First-principles data

Crystal & Case & Method & Remark & Result \\
\hline
missing O atom near the interface of amorphous HfO$_{2}$ with amorphous In$_{3}$GaZn$_{2}$O$_{8}$ & 1.2 Å into the amorphous HfO2 from interface 2, total charge +2, reaction: H in the O vacancy + H on a nearby anion → the vacancy + H2 & r2SCAN + transition-state theory with a kT/h prefactor & one path at one site in one model; an end point may not be fully relaxed; may include a change elsewhere in the stack; the reactants have a lower arrangement; not checked against measurements & common logarithm of the forward rate coefficient in s⁻¹, with zero-point correction, at 125 °C 7.3; common logarithm of the forward rate coefficient in s⁻¹, with zero-point correction, at 400 °C 9.8 \\
O vacancy near the interface of SiO$_{2}$ on Si$_{0.75}$Ge$_{0.25}$(001) at the in-plane lattice constant of Si & 2.0 Å into the amorphous SiO2 from interface 1, total charge 0, reaction: Si-Si + H2O → Si-OH + H-Si & RPBE + transition-state theory with a kT/h prefactor & one path at one site in one model; not checked against measurements & common logarithm of the forward rate coefficient in s⁻¹, with zero-point correction, at 125 °C 0.5; common logarithm of the forward rate coefficient in s⁻¹, with zero-point correction, at 400 °C 5.8; log10 of the backward rate constant in s⁻¹, including ZPE correction, at 125 °C -10.0; log10 of the backward rate constant in s⁻¹, including ZPE correction, at 400 °C -0.4 \\
missing O atom near the interface of amorphous Al$_{2}$O$_{3}$ with amorphous InGaZn$_{4}$O$_{7}$ & 1.0 Å into the amorphous InGaZn4O7 from interface 1, total charge +1, reaction: H in the O vacancy → the vacancy + H on a nearby anion & HISS + transition-state theory with a kT/h prefactor & one path at one site in one model; not checked against measurements & common logarithm of the forward rate coefficient in s⁻¹, with zero-point correction, at 125 °C -11.5; common logarithm of the forward rate coefficient in s⁻¹, with zero-point correction, at 400 °C -1.3; log10 of the backward rate constant in s⁻¹, including ZPE correction, at 125 °C -6.2; log10 of the backward rate constant in s⁻¹, including ZPE correction, at 400 °C 1.9 \\
an As dangling bond (backed by one As, one Ga and one In) near the interface of Al2O3 on As-terminated In0.5Ga0.5As(001) & 1.4 Å into the In0.5Ga0.5As from interface 2, the lower As-terminated (001) face of In0.5Ga0.5As against Al2O3, total charge 0, reaction: As• + NH3 → As-NH2 + H & r2SCAN+rVV10 + transition-state theory with a kT/h prefactor & one path at one site in one model; the bonds that change differ from those named; the released atom ends up bonded, not free; not checked against measurements & common logarithm of the forward rate coefficient in s⁻¹, with zero-point correction, at 125 °C 3.2; common logarithm of the forward rate coefficient in s⁻¹, with zero-point correction, at 400 °C 7.4 \\
silicon dangling bond back-bonded to three oxygen atoms near the interface of SiO$_{2}$ with Si$_{0.5}$Ge$_{0.5}$(001) coherently strained to Si & 3.6 Å into the amorphous SiO2 from interface 2, total charge 0, reaction: Si• + HF → Si-F + H & HISS + transition-state theory with a kT/h prefactor & one path at one site in one model; the released atom ends up bonded, not free; not checked against measurements & common logarithm of the forward rate coefficient in s⁻¹, with zero-point correction, at 125 °C -0.1; common logarithm of the forward rate coefficient in s⁻¹, with zero-point correction, at 400 °C 5.5 \\
missing O atom near the interface of amorphous Al$_{2}$O$_{3}$ with amorphous InGa$_{3}$Zn$_{2}$O$_{8}$ & 0.7 Å into the amorphous Al2O3 from interface 1, total charge 0, reaction: the O vacancy + H2 → 2 H on its cations & r2SCAN + transition-state theory with a kT/h prefactor & one path at one site in one model; the reactants have a lower arrangement; not checked against measurements & common logarithm of the forward rate coefficient in s⁻¹, with zero-point correction, at 125 °C 9.7; common logarithm of the forward rate coefficient in s⁻¹, with zero-point correction, at 400 °C 11.2 \\
a Si dangling bond (backed by three C) near the interface of SiO2 on the polar faces of 4H-SiC & 0.8 Å into the 4H-SiC from interface 1, the Si face, (0001), of 4H-SiC against SiO2, total charge 0, reaction: Si• + H2 → Si-H + H & HSE06 + transition-state theory with a kT/h prefactor & one path at one site in one model; the released atom ends up bonded, not free; this method missed its lab check & common logarithm of the forward rate coefficient in s⁻¹, with zero-point correction, at 125 °C 2.2; common logarithm of the forward rate coefficient in s⁻¹, with zero-point correction, at 400 °C 6.8; log10 of the backward rate constant in s⁻¹, including ZPE correction, at 125 °C -10.9; log10 of the backward rate constant in s⁻¹, including ZPE correction, at 400 °C -1.0 \\
intact In–O bond close to the interface between amorphous SiO$_{2}$ and the amorphous InGaZnO$_{4}$ beneath it (model 2) & 0.2 Å into the amorphous SiO2 from interface 2, total charge 0, reaction: In-O + H2O → In-OH + H-O & HISS + transition-state theory with a kT/h prefactor & one path at one site in one model; the bonds that change differ from those named; the reactants have a lower arrangement; not checked against measurements & common logarithm of the forward rate coefficient in s⁻¹, with zero-point correction, at 125 °C 3.5; common logarithm of the forward rate coefficient in s⁻¹, with zero-point correction, at 400 °C 7.6 \\
near-interface O vacancy in Al$_{2}$O$_{3}$/Al$_{0.25}$Ga$_{0.75}$N(0001) & 0.8 Å into the amorphous Al2O3 from interface 1, the Ga face, (0001), of Al0.25Ga0.75N against Al2O3, total charge 0, reaction: the O vacancy + H2 → 2 H on its cations & RPBE + transition-state theory with a kT/h prefactor & one path at one site in one model; an end point may not be fully relaxed; more than one step, with one saddle converged; not checked against measurements & common logarithm of the forward rate coefficient in s⁻¹, with zero-point correction, at 125 °C 6.2; common logarithm of the forward rate coefficient in s⁻¹, with zero-point correction, at 400 °C 9.2 \\
an O vacancy near the interface of amorphous Al2O3 on β-Ga2O3(-201) & 1.1 Å into the amorphous Al2O3 from interface 1, total charge +1, reaction: H in the O vacancy → the vacancy + H on a nearby anion & HSE06 + transition-state theory with a kT/h prefactor & one path at one site in one model; not checked against measurements & common logarithm of the forward rate coefficient in s⁻¹, with zero-point correction, at 125 °C -13.0; common logarithm of the forward rate coefficient in s⁻¹, with zero-point correction, at 400 °C -2.2 \\
missing O atom near the interface of amorphous ZrO$_{2}$ with amorphous SiO$_{2}$ & 5.4 Å into the amorphous SiO2 from interface 1, total charge 0, reaction: Si-Si + H2 → Si-H + H-Si & r2SCAN+rVV10 + transition-state theory with a kT/h prefactor & one path at one site in one model; may include a change elsewhere in the stack; not checked against measurements & common logarithm of the forward rate coefficient in s⁻¹, with zero-point correction, at 125 °C -16.9; common logarithm of the forward rate coefficient in s⁻¹, with zero-point correction, at 400 °C -4.5; log10 of the backward rate constant in s⁻¹, including ZPE correction, at 125 °C -14.4; log10 of the backward rate constant in s⁻¹, including ZPE correction, at 400 °C -3.0 \\
In dangling bond (backed by two As and two O) near the interface of Al2O3 on In-terminated InAs(001) & 1.0 Å into the InAs from interface 1, the upper cation-terminated (001) face of InAs against Al2O3, total charge 0, reaction: In• + H2 → In-H + H & HSE06 + transition-state theory with a kT/h prefactor & one path at one site in one model; the released atom ends up bonded, not free; may include a change elsewhere in the stack; a carrier stays in the bands, so the reacting atoms have another charge; not checked against measurements & common logarithm of the forward rate coefficient in s⁻¹, with zero-point correction, at 125 °C -8.4; common logarithm of the forward rate coefficient in s⁻¹, with zero-point correction, at 400 °C 0.5; log10 of the backward rate constant in s⁻¹, including ZPE correction, at 125 °C 4.0; log10 of the backward rate constant in s⁻¹, including ZPE correction, at 400 °C 7.9 \\
HfO2/SiO2 on Si(110) & Si dangling bond (backed by three Si, a centre of the Pb family) near the interface, 0.7 Å into the Si from interface 1, the upper (110) face of Si against SiO2, total charge 0, reaction: Si• + H2 → Si-H + H & HSE06 + transition-state theory with a kT/h prefactor & one path at one site in one model; an end point may not be fully relaxed; this method missed its lab check & common logarithm of the forward rate coefficient in s⁻¹, with zero-point correction, at 125 °C 1.5; common logarithm of the forward rate coefficient in s⁻¹, with zero-point correction, at 400 °C 6.4 \\
regular O atom near the interface of amorphous Al2O3 on ZnO(11-20) & 5.3 Å into the amorphous Al2O3 from interface 1, total charge +1, reaction: O-H → H on another O, sought towards the channel's middle & HSE06 + transition-state theory with a kT/h prefactor & one path at one site in one model; not checked against measurements & common logarithm of the forward rate coefficient in s⁻¹, with zero-point correction, at 125 °C 0.2; common logarithm of the forward rate coefficient in s⁻¹, with zero-point correction, at 400 °C 5.7; log10 of the backward rate constant in s⁻¹, including ZPE correction, at 125 °C 1.5; log10 of the backward rate constant in s⁻¹, including ZPE correction, at 400 °C 6.4 \\
a Si dangling bond (backed by three N) near the interface of Si3N4 on the polar faces of GaN & 5.1 Å into the amorphous Si3N4 from interface 2, the N face, (000-1), of GaN against Si3N4, total charge 0, reaction: Si-H + H′2 → Si-H′ + HH′ & HSE06 + transition-state theory with a kT/h prefactor & one path at one site in one model; a route with other bond changes is lower; not checked against measurements & common logarithm of the forward rate coefficient in s⁻¹, with zero-point correction, at 125 °C -19.9; common logarithm of the forward rate coefficient in s⁻¹, with zero-point correction, at 400 °C -6.3; log10 of the backward rate constant in s⁻¹, including ZPE correction, at 125 °C -19.9; log10 of the backward rate constant in s⁻¹, including ZPE correction, at 400 °C -6.3 \\
ordinary oxygen site in the vicinity of the interface of amorphous HfO$_{2}$ on amorphous InGaZn$_{4}$O$_{7}$ & 5.5 Å into the amorphous HfO2 from interface 2, total charge +1, reaction: among the atoms of O-H, a step that breaks O-H, O-Hf, Hf-H and Hf-O and forms Ga-O, O-Hf, O-Hf, Hf-O, Hf-O, Hf-O and O-H & HISS + transition-state theory with a kT/h prefactor & one path at one site in one model; a more direct path may be much lower; an end point may not be fully relaxed; not checked against measurements & common logarithm of the forward rate coefficient in s⁻¹, with zero-point correction, at 125 °C 9.4; common logarithm of the forward rate coefficient in s⁻¹, with zero-point correction, at 400 °C 11.0; log10 of the backward rate constant in s⁻¹, including ZPE correction, at 125 °C -7.6; log10 of the backward rate constant in s⁻¹, including ZPE correction, at 400 °C 1.0 \\